Simulation summary

[vdW-DF2] Sr2Si5N8 [Pmn21]: calculated Eg^dir = 3.04 eV; vs experiment: optical gap 4.4 eV (approximate, reflection spectrum)